{"formula": "tetragonal Si₁₀TiW₄", "sg": "I4/mmm", "xc": "DFT-r2SCAN", "ε2 at 0.5 eV excluding the intraband (Drude) term": 17, "ε2 at 0.75 eV excluding the intraband (Drude) term": 19, "ε2 at 1 eV excluding the intraband (Drude) term": 17, "ε2 at 1.25 eV excluding the intraband (Drude) term": 15, "ε2 at 1.5 eV excluding the intraband (Drude) term": 12, "ε2 at 2 eV excluding the intraband (Drude) term": 13}
{"formula": "tetragonal Ga₄La₅Mg", "sg": "P4/mmm", "xc": "DFT-r2SCAN", "ε2 at 3 eV excluding the intraband (Drude) term": 9.7, "ε2 at 5 eV excluding the intraband (Drude) term": 6.4}